Simulation summary

crystal, symmetry, theory, remark, p type limit above valence band [eV], n type limit below conduction band [eV]
palladium tetrafluoride (PdF4), "Fdd2, no. 43", r²SCAN with HSE06 band edges, only lower bounds, -0.88, -0.68
silver cobalt oxide (AgCoO2), "P6_3/mmc, no. 194", r²SCAN with HSE06 band edges, -, -0.61, 0.41